Compound	Case	Method	Remark	Mean length of the Si-Si bonds to the surface [Å]	Mean surface-adsorbate O-Ti bond length [angstrom]	Average Bader charge on each molecule's largest adsorbed fragment [e]	Δμ_z of the cell relative to the uninhibited surface, with z along the outward normal and positive meaning positive end outward [e Å]
bare TiSi₂(001) in the C54 phase	full inhibitor layer of trimethoxy(propyl)silane (bound by Si(nPr)(OMe)3 → SiC5H13O2* + CH3O*), inhibitor coverage 1.3 nm⁻² (molecules), 1.57 nm² cell	r²SCAN+rVV10	sensitive to the site; the slab has a lower form	2.30	2.22	-0.63	0.95